Simulation summary

| Compound | Symmetry | Case | measured | Method | Remark | Theoretical band gap [eV] |
|---|---|---|---|---|---|---|
| Sn3Ge5 | Pm, No. 6 | 1 GPa | - | LDA | - | 0.00 |
| cubic calcium stannate | - | - | CaSnO3 (orthorhombic perovskite, Pnma): band gap = 4.4 eV | HSE06 | - | 3.01 |
| rock-salt GeTe | Fm-3m | - | GeTe (amorphous): optical gap = 0.7 eV (amorphous) | LDA | doubtful: the gap is so narrow that the bands may be crossed or inverted | 0.14 |
| ZrHfSr2O6 | P4/mmm, No. 123 | 10 GPa | - | LDA | - | 3.53 |
| TiSiC2 | P63mc, No. 186 | - | - | PBEsol | - | 1.13 |
| MnSiCO | Cm, No. 8 | +0.75% equibiaxial strain in (001) | - | revTPSS | - | 1.38 |
| lanthanum yttrium oxide | P3m1, No. 156 | - | - | GW (G0W0 from PBE) | - | 5.46 |
| MnCd4S5 | R3m, No. 160 | -1% equibiaxial strain in (0001) | - | LDA+U | - | 0.64 |